DFT results

r2SCAN gives the cadmium nickel cobalt selenide Cd4Ni3Co2Se9 [C2] a volume of 24 A^3/atom.
r2SCAN gives the Ti-Mn-Pd compound Ti2Mn4Pd3 [P4/nmm] a density of 7.73 g/cm^3, an energy above the convex hull of competing phases of 36 meV/atom, a cohesive energy of 4.23 eV per atom and a density of states at the Fermi level of 0.56 per eV per atom.